{"formula": "amorphous In-Zn mixed oxide with a molar In-to-Zn ratio of 1:2", "case": "O atom (bonded to 2 In and 2 Zn; 3.70 Å from the defect) at interstitial H (charge -1; as H on metal; nearest metals Zn at 1.6 Å, In at 1.9 Å, Zn at 2.1 Å, Zn at 2.6 Å and Zn at 3.2 Å)", "xc": "HSE06 on r2SCAN geometries", "remark": "such values missed their lab check; a learned potential made the glass; usually not the lowest form at this charge", "oxygen-17 quadrupolar coupling C_Q [MHz]": 2.67}
{"formula": "orthorhombic Hf0.5Zr0.5O2(100) film on an amorphous SiO2 substrate", "case": "Zr atom (bonded to 6 O at 2.04 to 2.26 Å; 2.3 Å from the defect's centre; 4.0 Å into the orthorhombic Hf0.5Zr0.5O2 from the interface) at an O vacancy (charge +2; 4.5 Å into the orthorhombic Hf0.5Zr0.5O2 from the interface) in a stack", "xc": "r2SCAN ΔSCF on HSE06 geometries", "remark": "atoms' shifts narrowly missed their lab check; one small model of the interface; the alloy is an ordered stand-in", "Zr 3d BE shift vs. the same atom without the defect [eV]": 0.36}
{"formula": "amorphous InGaZnO4 quenched at 3 K/ps", "case": "O atom (bonded to 2 In, 1 Ga and 1 Zn; to 1 In, 1 Ga and 1 Zn without the defect; 3.91 Å from the defect) at an O vacancy holding one H (charge -1; as H on metal; the missing O was bonded to 2 In and 1 Zn; nearest metals In at 1.8 Å, In at 1.9 Å, Zn at 2.2 Å, Ga at 3.3 Å and Zn at 3.5 Å)", "xc": "LAK on r2SCAN geometries", "remark": "such values missed their lab check; a learned potential made the glass; it may ionize in a larger cell; metals trap two of the electrons, and in HSE06 such forms are almost never as stable as charge +1", "oxygen-17 quadrupolar coupling C_Q [MHz]": 2.49}
{"formula": "interstitial H in amorphous In-W-Zn oxide (In:W:Zn = 3:1:2)", "case": "mean over sites", "xc": "HSE06 (relaxed in HSE06)", "remark": "a learned potential made the glass; probably too shallow; leaves out levels buried in the valence band, so may be too shallow", "ε_occ(H) − E_CBM, q = -1 [eV]": -2.70}
{"formula": "zinc-blende ZnS", "sg": "F-43m", "case": "substitutional Re impurity at the Zn site", "xc": "HSE06", "ZPL (e⁻ capture at q = +2) [eV]": 2.68, "lattice relaxation energy for electron capture by the +2 charge state [eV]": 0.30, "average vibrational quantum for electron capture by a centre of charge +2 [meV]": 32, "lower bound on the HR factor for electron capture at charge +2": 9.3, "classical electron capture barrier for charge state +2 [eV]": 4.79, "vertical emission energy for radiative electron capture by the +2 state [eV]": 2.38}
{"formula": "hexagonal La2O3", "sg": "P-3m1", "case": "Y on La's site next to Y on La's site, charge +1, spin 1/2, about Cs symmetry, nucleus: La with 7 O at 2.31 to 3.07 Å, 3.07 Å from the atom with the most spin, mean of 2 alike", "xc": "PBEsol on HSE06 geometries", "Voronoi spin population of the atom [electrons]": 0.003}
{"formula": "Ru", "sg": "P63/mmc", "case": "randomly placed Ta atoms on Ru sites, 3.1 per 100 lattice sites, atoms at rest, averaged over directions", "xc": "r2SCAN + Kubo-Greenwood on PBEsol geometries", "ρ0 [micro-ohm cm]": 8.5, "residual electrical resistivity normalized by defect concentration [μΩ cm per % of sites]": 2.7}
{"formula": "reaction Rh(EtCp)(chd)* → Rh(cyclo[C(CHCH3)CHCHCHCH])(chd)* + H* on Rh(111) precovered with 1.3 (EtCp) per nm²", "case": "1.57 nm² cell, chd: 1,3-cyclohexadiene", "xc": "r2SCAN+rVV10//rev-vdW-DF2", "remark": "the same calculation in rev-vdW-DF2 missed its lab check on clean surfaces' barriers; any barrier to entering the layer is left out; the slab's lower magnetic state isn't used", "ETS relative to the gas-phase reactant [eV]": -1.17}
{"formula": "Ti substituting for Si at the (101) twin boundary in MnP-type NiSi", "case": "substituting on the most open Si site, one solute atom per 1.01 nm²", "xc": "r2SCAN", "remark": "not checked against measurements", "bulk-to-segregation-site energy difference for the solute, substitutional in bulk NiSi as reference (negative = exothermic segregation) [eV]": -1.03}
{"formula": "copper dialuminide (CuAl2)", "sg": "I4/mcm", "case": "self-supporting film (orientation (100), thickness 0.8 nm), [010] transport at 300 K, 8-atomic-layer slab with two Al-terminated surfaces, each cleaved 1.09 Å above the underlying Al layer, top side carrying an ordered O adlayer of 3.5 × 10¹⁴ atoms/cm²", "xc": "r2SCAN", "remark": "not checked against measurements; partly reconstructed from the ideal cut", "ballistic Landauer conductance per unit width at μ − EF = -0.2 eV [G₀/nm]": 5.75, "ballistic Landauer conductance per unit width at μ − EF = -0.1 eV [G₀/nm]": 5.47, "ballistic Landauer conductance per unit width at μ − EF = +0.1 eV [G₀/nm]": 5.86, "ballistic Landauer conductance per unit width at μ − EF = +0.2 eV [G₀/nm]": 5.83}
{"formula": "adsorbate-free rutile-type TiO2(110)", "case": "ordered monolayer of C6H6O (R-OH → RO* + H*, R = phenyl, H* on a surface anion), 2.61 molecules/nm², 1 per cell", "xc": "r2SCAN+rVV10 on rev-vdW-DF2 geometries", "remark": "this kind of calculation missed its lab check; sensitive to the slab's thickness; such changes were mostly too negative", "work function shift ΔΦ on coating (vacuum-level step, excluding band bending) [eV]": -1.07}
{"formula": "(2×1)-reconstructed Si0.5Ge0.5(100) surface with every dimer atom capped by a single Cl", "case": "one impact of a neutral 25 eV Xe atom, normal-incidence trajectory, lateral offset 0.53 Å from Cl (2.0 Å above top) and 1.22 Å from Ge (at top), T = 0 K, evaluated when the force on the projectile is greatest", "xc": "RPBE on r2SCAN geometries", "remark": "not checked against measurements; one trajectory, not a mean", "E_pot − E_pot(slab at rest, projectile at ∞) [eV]": 9.29}
{"formula": "homogeneous gas reaction in which ZrH3Cl and SiH4 swap ligands to yield ZrH4 and SiH3Cl", "xc": "ωB97X-D3(BJ)", "R_Zr–Cl (reacting bond in reactant 1) [Å]": 2.31, "Zr-Cl Mayer BO (reacting bond, reactant 1)": 1.12, "Hirshfeld charge q_Zr in reactant 1 [e]": 0.70, "length of the reacting Si–H bond in the second reactant [Å]": 1.48, "MBO of the reacting Si–H bond in reactant 2": 0.96, "Hirshfeld charge of the silicon atom in the second reactant [e]": 0.29}
{"formula": "F loss from MoF6* to give MoF5* and F* on the Si-terminated (110) facet of Mo3Si already carrying 14.8 H adatoms per nm²", "case": "surface cell area 1.35 nm²", "xc": "r2SCAN+rVV10//rev-vdW-DF2", "remark": "the same calculation in rev-vdW-DF2 missed its lab check on clean surfaces' barriers; it binds differently on the clean surface", "ETS(covered) − ETS(clean), both relative to the gas phase [eV]": -0.55}
{"formula": "gaseous SnMe2Br2", "case": "name: dibromodimethyltin", "xc": "binary-encounter-Bethe (BEB) theory on G0W0 levels//ωB97X-D3(BJ)", "remark": "not checked against measurements", "total ionization cross section at an incident electron energy of 100 eV [Å²]": 17.7, "total ionization cross section at an incident electron energy of 200 eV [Å²]": 13.2, "total ionization cross section at an incident electron energy of 500 eV [Å²]": 7.42, "total ionization cross section at an incident electron energy of 1000 eV [Å²]": 4.41}
{"formula": "Ge (Fd-3m) with Be on 3.12% of the Ge sites (1.4×10²¹ cm⁻³)", "case": "periodic array of neutral dopants, at the undoped r2SCAN lattice, no spin-orbit coupling, conduction band edge taken at L", "xc": "LAK on r2SCAN geometries", "remark": "not checked against measurements", "height of the valence-band maximum (VBM) above the Fermi energy [eV]": 0.725, "εc − εF [eV]": 1.406}